| crystal | symmetry | system | functional | remark | result |
|---|---|---|---|---|---|
| PTaO$_{4}$ | No. 65 | +1% [010] uniaxial strain | PET-OMAD-S (machine-learned potential) | - | strain energy per atom 1.921 meV/atom; σ (uniaxial, tension positive) 6.450 GPa |
| SnPtS4 | - | sheet, +1% uniaxial strain along a shortest lattice vector | PET-OMAD-S (machine-learned potential) | - | strain energy per atom 0.804 meV/atom; uniaxial stress as force per unit width (positive for tension) 0.691 N/m |
| CSi3 | P3m1 | -2.4% uniaxial strain along [0001] | PBEsol | doubtful | strain energy per atom 5.647 meV/atom |
| CsRb$_{3}$Se$_{6}$ | No. 8 | biaxially strained by -1.5% in the (001) plane | MACE-MPA-0 (machine-learned potential) | doubtful: it relaxed to a cell whose proportions differ from the given one's by over 8% | strain energy per atom 1.208 meV/atom; half-trace of the in-plane stress tensor (compression negative) -0.327 GPa |
| PTeAsSe$_{2}$ | - | 2D sheet, +6% in-plane uniaxial strain perpendicular to the shortest lattice vector, other dimensions fixed | PBE | - | strain energy per atom 5.089 meV/atom; uniaxial stress as force per unit width (positive for tension) 0.581 N/m |
| Cu2InAlO4 | P-3m1 | +3.6% uniaxial strain along [1-100] | PBE | - | strain energy per atom 6.176 meV/atom; σ (uniaxial, tension positive) 4.362 GPa |
| Mg5CdO6 | C2/m | +0.75% biaxial strain in the (001) plane | PET-MAD-S 1.6 (machine-learned potential) | - | strain energy per atom 1.250 meV/atom; half-trace of the in-plane stress tensor (compression negative) 2.598 GPa |
| NbAs$_{2}$ | No. 12 | +1% [100] uniaxial strain | PET-OMat-S+D3(BJ) (machine-learned potential) | - | strain energy per atom 1.325 meV/atom; σ (uniaxial, tension positive) 2.381 GPa |
| Sn3C2Ge | P3m1 | -1.2% biaxial strain in the (0001) plane | revPBE+D3(BJ) | doubtful | strain energy per atom 2.982 meV/atom |
| BN | No. 187 | biaxially strained by +4.5% in the (0001) plane | rev-vdW-DF2 | - | strain energy per atom 108.1 meV/atom; half-trace of the in-plane stress tensor (compression negative) 39.57 GPa |
| LiC | No. 71 | +3% [001] uniaxial strain | PBE | - | strain energy per atom 2.068 meV/atom; σ (uniaxial, tension positive) 2.381 GPa |
| Sr$_{2}$AlNbO$_{6}$ | No. 123 | biaxially strained by -3% in the (100) plane | r2SCAN | - | strain energy per atom 28.05 meV/atom; half-trace of the in-plane stress tensor (compression negative) -13.29 GPa |